First-principles data

The H-Ti pair (H<sub>i</sub>–Ti<sub>Si</sub>) in 4H-carborundum (4H polytype, charge 0, spin 1/2, on the quasi-cubic site of Si, about Cs symmetry) was studied in PBEsol on HSE06 geometries (remark: this charge is never the stable one), where its spin population summed over all C atoms equals 0.16 electrons, its spin population summed over all H atoms equals 0.05 electrons, its spin population summed over all Si atoms equals 0.17 electrons and its spin population summed over all Ti atoms equals 0.62 electrons.